First-principles data

Within DFT-LDA, TiCa2SiO6 (Fm-3m) is found to have a calculated band gap of 2.37 eV.
Ni2GeSi (Pmn21) (-2.4% uniaxial strain along [001]) was studied in DFT (PBEsol), where its calculated band gap equals 0.00 eV.
MoTi2C2Si (P6_3mc) was studied in LAK, where its calculated band gap equals 0.00 eV.
Within r2SCAN+rVV10, Al4InSb5 (R3m) is found to have a calculated band gap of 1.15 eV.
Within HSE06@PBE, Bi2O2Se (I4/mmm) (at 3 gigapascals) is found to have a calculated band gap of 1.21 eV.
GaInCu2O4 (P-3m1) (+2% strain applied along the [0001] axis) was studied in HSE06 hybrid DFT, where its calculated band gap equals 1.72 eV.
Within DFT (PBEsol), ZrO2 (P4_2/mnm) (with the lattice vectors of TiO2) is found to have a calculated band gap of 4.01 eV. In experiments on ZrO2 (phase not stated), the band gap is 5.8 eV (gate oxide).
SnAuCdLi (F-43m) (with the lattice vectors of LiInAuSn) was studied in r2SCAN meta-GGA, where its calculated band gap equals 0.00 eV.
Within GW (G₀W₀@PBEsol), ZnCaO2 (R-3m) is found to have a calculated band gap of 4.46 eV.
Sn3SrO4 (Cm) was studied in LAK, where its calculated band gap equals 1.07 eV.
Within GW (G₀W₀@PBE), GaSc3N4 (P4/mmm) is found to have a calculated band gap of 1.20 eV.
2H-WSe2 (P6_3/mmc) (at 1.5 gigapascals) was studied in PBEsol0, where its calculated band gap equals 1.86 eV. In experiments on WSe2 (P63/mmc) at ambient pressure, the band gap is 1.22 eV (indirect).